DFT results

monoclinic La3Ni2Sn4 (space group C2/m, monoclinic) by r2SCAN => unscreened plasma energy of free electrons 2.25 eV, least unscreened plasma energy over polarisations 1.59 eV, lowest plasmon 12.77 eV, sunlight absorbed by an opaque piece 52 %, daylight through a 10 nm film 31 %, width of hyperbolic range 0.00 eV